{"compound": "gas-phase ion-pair formation e⁻ + Si(CH2SiMe3)F3 → Si(CH2SiMe3)F2⁺ (rearranged) + F⁻ + e⁻", "method": "PBE0-D3(BJ)//ωB97X-D3(BJ)", "remark": "not checked against measurements", "thermochemical threshold at 0 K [eV]": 9.13}
{"compound": "Ru(0001) (clean surface)", "system": "(benzene)(1,3-cyclohexadiene)ruthenium adsorbed on a full inhibitor layer of acetylacetone (enol) (bound by Hacac → C5H7O2* + ½ H2; 2.5 per nm²), supercell area of 1.57 nm²", "method": "r2SCAN+rVV10", "remark": "not checked against measurements", "adsorption energy for molecular (undissociated) adsorption, negative if favourable [eV]": -0.88}
{"compound": "reaction Ti(CH2)(CH3)Cp2* → Ti(CH3)Cp2* + CH2* on Si-terminated C54-TiSi2(111)", "method": "RPBE//rev-vdW-DF2", "remark": "this method puts whole depositions too far uphill", "ΔE_rxn (species adsorbed separately) [eV]": 0.18}
{"compound": "a single Co adatom on Co(0001) with Ge in a quarter of its top layer", "method": "transition-state theory on r2SCAN+rVV10 with RPBE's prefactor", "remark": "not checked against measurements; the program warned about an electronic state; the added element's arrangement is assumed", "site-to-site jump frequency per path along the easiest direction at 25 °C [s⁻¹]": 5.1e+06, "site-to-site jump frequency per path along the easiest direction at 100 °C [s⁻¹]": 6.9e+07, "site-to-site jump frequency per path along the easiest direction at 250 °C [s⁻¹]": 1.3e+09, "site-to-site jump frequency per path along the easiest direction at 400 °C [s⁻¹]": 6.9e+09}